First-principles data

At the r2SCAN+rVV10 level, Ge4SiSe6 in Cc shows an energy of the cheapest swap of two unlike atoms of 1.20 eV.
According to r2SCAN+rVV10, SrCa4O5 in R-3m has a density of 3.81 g/cm³, an energy above competing phases of 18 meV/atom and a cohesive energy of 5.72 eV/atom.
At the r²SCAN level, the (10-1) surface of Eu2SiS4 in P21/m shows a surface energy of 0.36 J/m².
According to r2SCAN+rVV10, a (010) slab of Er3O2F5 in Pnma has a surface energy of 0.89 J/m².